## amorphous InGaZnO4, In atom (bonded to 5 O at 2.07 to 2.27 Å), defect-free, quenched sample 6
HSE06 on r²SCAN geometries results
remark: such values missed their lab check, which had only other elements; a learned potential made the glass
quadrupole coupling C_Q of ¹¹⁵In: -235 MHz